DFT results

PaRhSbH (P3m1, no. 156) | r2SCAN shifted to the HSE06 gap | refractive index at 589 nm (across c): 3.95 | refractive index at 589 nm (along c): 5.02
thorium rhodium boride (Th2RhB10) (Pbam, no. 55) | r²SCAN | electrons per atom (filled shells, B 2p): 2.4 | band centre from the Fermi level (filled shells, B 2p): -5.44 eV
strontium manganese tin oxide (Sr3MnSn2O9) (P-3m1, no. 164) | r2SCAN+U | mean Bader charge (Sr): 1.63 e | mean Bader charge (Mn): 2.06 e | mean Bader charge (Sn): 2.62 e | mean Bader charge (O): -1.36 e
Zr3NiRhPdAl3 (P-6, no. 174) | r²SCAN | states at the Fermi level: 0.38 per eV per atom
francium cadmium gold sulfide (FrCdAuS2) (Cmme, no. 67) | r2SCAN+rVV10 | computed least direct gap: 2.64 eV | computed band gap with spin-orbit coupling: 2.32 eV | computed least direct gap with spin-orbit coupling: 2.46 eV
francium americium chloride (FrAm2Cl8) (C2/m, no. 12) | r2SCAN+rVV10 | magnetic moment: 1.00 μB/atom
C12H17ClN3O6 (Fdd2, no. 43) | r2SCAN+rVV10 | hole mass (along b): 11 m_e | hole mass (along a): 25 m_e
manganese rhodium telluride (Mn3Rh2Te8) (C2/m, no. 12) | r2SCAN+rVV10 | site moments (Rh): 0.09 μB